HfAuAl [#194]; HSE12 (remark: without LO-TO splitting); highest Γ-point phonon frequency 339 cm⁻¹
La$_{6}$Zr$_{3}$O$_{2}$ [#139]; GGA-PBEsol (remark: without LO-TO splitting); highest Γ-point phonon frequency 348 cm⁻¹
delta-WN [P-6m2], +5.4% shear strain between [1-100] and [11-20]; optB86b-vdW (remark: without LO-TO splitting); highest Γ-point phonon frequency 485 cm⁻¹
Al2Si [P-3m1]; r2SCAN+D3(BJ) (remark: without LO-TO splitting); highest Γ-point phonon frequency 333 cm⁻¹
CdZnSn$_{2}$As$_{4}$ [#82], at 1.5 gigapascals; GGA-PBEsol (remark: without LO-TO splitting); highest Γ-point phonon frequency 237 cm⁻¹
TiSiO4 [I-4], +1% biaxial strain in the (001) plane; GGA-PBEsol (remark: without LO-TO splitting); highest Γ-point phonon frequency 1063 cm⁻¹
TaPtIn [#216]; PET-OMat-S (machine-learned potential) (remark: without LO-TO splitting); highest Γ-point phonon frequency 180 cm⁻¹
Ga$_{5}$PAs$_{3}$Sb [#160], ε_[11$\bar{2}$0] = +0.75%, uniaxial; GGA-PBEsol (remark: without LO-TO splitting); highest Γ-point phonon frequency 347 cm⁻¹
Rb$_{2}$RuClBr$_{5}$ [#107], using the Cs$_{2}$RuClBr$_{5}$ cell parameters; r²SCAN (remark: without LO-TO splitting); highest Γ-point phonon frequency 304 cm⁻¹
Sc2O2S [P-3m1]; r²SCAN (remark: without LO-TO splitting); highest Γ-point phonon frequency 517 cm⁻¹
B$_{3}$AlN$_{4}$ [#8]; GGA-PBEsol (remark: without LO-TO splitting); highest Γ-point phonon frequency 1030 cm⁻¹
SrLa2SnO6 [R3]; GGA-PBEsol (remark: without LO-TO splitting); highest Γ-point phonon frequency 576 cm⁻¹
LaIr2B2N [I4/mmm], +1.6% uniaxial strain along [001]; HSE (remark: without LO-TO splitting); highest Γ-point phonon frequency 1042 cm⁻¹
Ga2Al3Sb5 [R3m]; r²SCAN (remark: without LO-TO splitting); highest Γ-point phonon frequency 330 cm⁻¹
CaAu$_{3}$SnGe [#187]; GGA-PBEsol (remark: without LO-TO splitting); highest Γ-point phonon frequency 176 cm⁻¹
MgCd3S2Se2 [R3m]; GGA-PBEsol (remark: without LO-TO splitting); highest Γ-point phonon frequency 355 cm⁻¹
CuIn4Sb4S [R3m]; GGA-PBEsol (remark: without LO-TO splitting); highest Γ-point phonon frequency 306 cm⁻¹
Mg$_{3}$Cu$_{2}$In [#123]; r²SCAN (remark: doubtful: the k-mesh, or the interpolation on it, may be too coarse; without LO-TO splitting); highest Γ-point phonon frequency 262 cm⁻¹
Ta$_{2}$Mo$_{2}$CN$_{3}$ [#6]; MACE-MPA-0 (machine-learned potential) (remark: without LO-TO splitting); highest Γ-point phonon frequency 576 cm⁻¹
SnSiO$_{4}$ [#88]; GGA-PBEsol (remark: without LO-TO splitting); highest Γ-point phonon frequency 886 cm⁻¹
HfTiN$_{2}$S [#107], biaxially strained by +0.5% in the (001) plane; PET-OMAD-S (machine-learned potential) (remark: without LO-TO splitting); highest Γ-point phonon frequency 654 cm⁻¹
LaPdP [#109]; GGA-PBEsol (remark: without LO-TO splitting); highest Γ-point phonon frequency 323 cm⁻¹
W$_{2}$CoNi [#25]; HSE (remark: without LO-TO splitting); highest Γ-point phonon frequency 268 cm⁻¹
Sr$_{2}$STe [#123]; HSE (remark: without LO-TO splitting); highest Γ-point phonon frequency 167 cm⁻¹